Computed values

B3LYP-D4/C-PCM with no outer waters run on aqueous [Cu(C6H4N3)(H2O)4]⁺, square pyramidal, doublet, ligand bound by 1 ring N; ligand, in any protonation state: benzotriazole finished: highest harmonic frequency = 3835 1/cm
B3LYP-D4/C-PCM with no outer waters run on [Ga(C3H4N2)2(H2O)4]³⁺ complex in water, octahedral, singlet, ligand bound by 2 ring N, protonated at ring N ×2; ligand, in any protonation state: imidazole finished: highest harmonic frequency = 3797 1/cm
B3LYP-D4/C-PCM with no outer waters run on [Pb(H2O)6]²⁺ dissolved in water, distorted pentagonal pyramidal, singlet finished: highest harmonic frequency = 3839 1/cm
B3LYP-D4/C-PCM with no outer waters run on aqueous [Cu(CH2N5)2(H2O)3], square pyramidal, doublet, ligand bound by 2 ring N; ligand, in any protonation state: 5-aminotetrazolate finished: highest harmonic frequency = 3837 1/cm